Task: estimate the optB88-vdW result for Y3TiO6 [R3] (remark: doubtful: it includes the strain energy of another functional's geometry).
Answer: enthalpy of mixing ΔH_mix from the R3̄c end members Y₂O₃ and Ti₂O₃ 72.54 meV atom⁻¹